Calculations on the gas-phase dissociation EtPO3H2 → CH3CH2PO2OH + H (parent molecule: ethylphosphonic acid) with r2SCAN-D4//ωB97X-D3(BJ) (remark: not checked against measurements) yield a bond dissociation energy at 0 K of 4.43 eV. Calculations on the reaction PH3(g) + CH3* → PH2* + CH4(g) (exchange with a surface group; the molecule's H atom bonds to the surface group's C atom, and the rest of the molecule stays on the surface) at a surface Ga atom at the trench's edge on otherwise clean GaAs(001)-β2(2×4) (a neighbouring As bears H, 2.55 nm² cell) with ωB97M-V//r2SCAN+rVV10 (remark: not checked against measurements) yield an activation barrier (from the adsorbed state) of 1.83 eV, a transition-state energy (relative to the separated reactants) of 1.05 eV and a reverse barrier (from the adsorbed products) of 1.32 eV.